bulk LaCl3 crystal (space group P63/m), etch reaction LaCl3(s) + CO(g) → LaCl3(CO)(g) by RPBE//r2SCAN+rVV10 (remark: only r2SCAN+rVV10 has a lab check's verdict) => overall reaction energy per removed atom 1.20 eV
gas-phase dissociative electron attachment e⁻ + NiCl2(NMe3) → NiCl(NMe3) + Cl⁻ by PBE0-D3(BJ)//ωB97X-D3(BJ) (remark: not checked against measurements) => thermodynamic energy threshold E_thr at 0 K -0.04 eV